r²SCAN gives TiVGe in P4/nmm (sheared by +1.2% between the [001] and [110] axes) a calculated electronic band gap of 0.00 eV.